DFT results

Cd7Se3Te4 in R3m / PET-MAD-S 1.6 (machine-learned potential) / formation energy from the elements -0.64 eV per atom
orthorhombic ordered In0.8Ga0.2P0.8Sb0.2 in Imm2, at 1.5 GPa / GFN1-xTB (tight binding) / cell volume per atom 26.2 Å^3/atom
tetragonal Mg3CuAg2 in P4/mmm / DFT (r2SCAN) / c-axis resistivity–mean free path product 10.01 10⁻¹⁶ Ω m²
trigonal ordered Zn0.5Hg0.5S0.25Se0.75 in P3m1 / MACE-MPA-0 (machine-learned potential) / lowest optical-branch frequency at the BZ center (negative for an imaginary mode) 22.60 cm^-1
A15 trichromium silicide, -1.2% biaxial strain in the (001) plane / hybrid DFT (HSE06) / theoretical band-gap energy 0.00 eV; vs expt.: unstrained Cr3Si (A15, Pm-3n): band gap = 0 eV (metallic, no gap)
cubic ordered NaCl0.75Br0.25 in Pm-3m / vdW-DF-cx / cell volume per atom 23.9 Å^3/atom
orthorhombic ordered Hf0.25Zr0.75O2 in C222 / DFT (r2SCAN) / ρ 5.625 g/cm^3 / ⟨d_NN⟩ 2.067 Å / unit cell dimension a 5.669 Å / unit-cell parameter b 10.66 Å / lattice constant c 5.669 Å / average distance from the Zr site to its 6 nearest neighbors 2.099 Å
CdZn3Te4 in Pmm2 / MACE-MPA-0 (machine-learned potential) / cell volume per atom 31.5 Å^3/atom
orthorhombic KSrI3 in Cmcm, at 2 GPa / DFT (PBEsol) / cell volume per atom 38.1 Å^3/atom
monoclinic ordered Sc0.25In0.25Al0.5N in C2/m, +2% biaxial strain in the (001) plane / DFT (PBEsol) / E(ε) − E(0) 9.958 meV/atom / half-trace of the in-plane stress tensor (compression negative) 7.821 GPa
rhombohedral In3Ga4Sb7 in R3m / DFT (r2SCAN) / lowest optical-branch frequency at the BZ center (negative for an imaginary mode) 23.58 cm^-1 / orientation-averaged phonon thermal conductivity at 300 K 12.13 W m⁻¹ K⁻¹ / κ_L perpendicular to c at 300 K 13.22 W m⁻¹ K⁻¹ / κ_L,c(300 K) 9.940 W m⁻¹ K⁻¹ / mean phonon thermal conductivity κ_ph at 300 K, excluding phonon-isotope scattering 12.26 W m⁻¹ K⁻¹
monoclinic BaGeAs2O8 in C2/m / DFT (r2SCAN) / lowest optical-branch frequency at the BZ center (negative for an imaginary mode) 66.06 cm^-1 / mean clamped-ion dielectric constant 3.114 / n_∞ (orientational average) 1.764
tetragonal CaScTaPt2 in I-4m2 / optB88-vdW / density of states N(E) averaged over approximately E_F ± 0.2 eV 0.602 states/eV per atom
cubic LiNbOsSi in F-43m / RPA@r2SCAN / formation energy from the elements -0.46 eV per atom
trigonal YScCu2Ga2 in P-3m1, at 3 GPa / rMS-RPBEl / density of states N(E) averaged over approximately E_F ± 0.2 eV 0.435 states/eV per atom
Sc2TiZnC in P4/mmm / rVV10 / density of states N(E) averaged over approximately E_F ± 0.2 eV 0.816 states/eV per atom
orthorhombic Sc2NiAs in Amm2 / r2SCAN+rVV10 / density of states N(E) averaged over approximately E_F ± 0.2 eV 0.514 states/eV per atom / mean carrier speed at the Fermi energy 3.106 10⁵ m/s
tetragonal Zr2NbPd in P4/mmm / DFT (r2SCAN) / formation energy from the elements -0.34 eV per atom
tetragonal Cs2InCl5 in I4mm / DFT (PBEsol) / average electron effective mass 0.61 mₑ
trigonal ordered Cd0.5Hg0.5S in P3m1, +1.2% biaxial strain in the (0001) plane / PET-OMat-S (machine-learned potential) / E(ε) − E(0) 2.098 meV/atom / half-trace of the in-plane stress tensor (compression negative) 1.047 GPa
Nb2W4Mo3 in P-3m1 / DFT (r2SCAN) / cell volume per atom 16.2 Å^3/atom
InGa5ScN7 in R3m / hybrid DFT (HSE06) / formation energy from the elements -0.57 eV per atom
orthorhombic In2AlAs2Bi in Imm2 / PET-OMat-S (machine-learned potential) (remark: metallic, and in good metals electrons carry most of the heat; the lattice part leaves out scattering by electrons, so may be too high) / lowest optical-branch frequency at the BZ center (negative for an imaginary mode) 36.60 cm^-1 / orientation-averaged phonon thermal conductivity at 300 K 5.619 W m⁻¹ K⁻¹ / mean phonon thermal conductivity κ_ph at 300 K, excluding phonon-isotope scattering 5.622 W m⁻¹ K⁻¹
Cd3MgS3Se in R3m / DFT (r2SCAN) / hole eff. mass (directional harmonic avg.) 0.454 mₑ